First-principles data

| crystal | space group | functional | result |
|---|---|---|---|
| V2La3N6 | I4/mmm | r²SCAN+SOC | DOS near E_F (about ±0.4 eV) 0.234 states/eV per atom |
| PdCo6 | R-3m | PBEsol | DOS near E_F (about ±0.4 eV) 1.076 states/eV per atom; spin polarization near E_F -62.25 %; maximum site-projected spin moment 1.762 Bohr magnetons |